DFT results

Si (silicon), Sn_Si–H_i pair, charge 0, spin 1/2, about C3v symmetry, nucleus: Si with 3 Si at 2.34 to 2.35 Å and 1 Sn at 2.55 Å, 2.55 Å from the atom with the most spin, mean of 3 alike; HSE06 (remark: this charge is never the stable one; sensitive to the k-mesh; the isotropic part lacks core polarization); isotropic ²⁹Si hyperfine coupling a -4.38 MHz; axial ²⁹Si hyperfine coupling b (A∥ = a + 2b) -3.88 MHz